With DFT-r2SCAN, we obtain for La₅Ir₂O₁₂ (100) (C2/m, #12) (2 La termination above 4 O) an Ir magnetic moment (topmost sites, within atomic spheres) of 0.57 μB.
Calculations on Cu₂MnTi₃S₈ (10-11) (R-3m, #166) (Ti termination above Cu) with DFT-r2SCAN yield a work function φ of 3.41 eV.
With r2SCAN+rVV10 with HSE06 band edges, we obtain for Te vacancy in Zn2TeSe (R3m) a zero-phonon energy for hole capture at a centre of charge -2 of 1.29 eV, a reorganisation energy λ for hole capture by a centre of charge -2 of 0.32 eV, an average phonon energy ⟨ħω⟩ for hole trapping at a defect of charge -2 of 19 meV, a lower-bound estimate of the Huang–Rhys parameter S for hole trapping in charge state -2 of 16.5, a classical hole capture barrier (q = -2) of 0.74 eV and a peak emission energy E_em for hole capture at charge -2 (if radiative) of 0.97 eV.
With DFT-r2SCAN, we obtain for Sc₂Mn₃Ru (20-1) (C2/m, #12) (a half-occupied layer of Mn termination above Sc) a specific surface energy of 1.97 J m⁻².
Calculations on C migration by the interstitial mechanism in HfZrO4 (Pc) (ordered ferroelectric, charge -2) with DFT-r2SCAN yield a barrier to migration in the [1 0 0] direction of 1.27 eV, a two-dimensional migration barrier ΔE_m in the (0 1 0) plane (upper limit) of 1.49 eV and an upper-bound migration barrier for 3D percolation of 2.17 eV.
With DFT-r2SCAN, we obtain for Eu₂In (001) (Pnma, #62) (Eu termination above In) a Eu magnetic moment (topmost sites, within atomic spheres) of 7.01 μB.
Calculations on interstitial H in Ca6Sb2AsP (P21/c) (in the growth that favours it most) with r2SCAN+rVV10 with HSE06 band edges yield a charge-state +1 formation energy (E_F at the VB maximum) of 0.97 eV and a charge-state -1 formation energy (E_F at the VB maximum) of 2.05 eV.
With r2SCAN with HSE06 band edges, we obtain for a F-for-O substitution in Ag₅(PO₄)Se (P4/nmm, #129) a transition level ε(+1/0) measured from the VBM of 1.33 eV and a transition level ε(+1/0) measured down from the CBM of 0.02 eV.